Computed values

Calculations on Ti<sub>2</sub>FeNiBi<sub>2</sub> in No. 122 with r2SCAN yield a second-order elastic constant C<sub>11</sub> of 190 GPa, a second-order elastic constant C<sub>12</sub> of 47.6 GPa, a second-order elastic constant C<sub>13</sub> of 47.3 GPa, a second-order elastic constant C<sub>33</sub> of 191 GPa, a second-order elastic constant C<sub>44</sub> of 49.7 GPa and a second-order elastic constant C<sub>66</sub> of 45.5 GPa.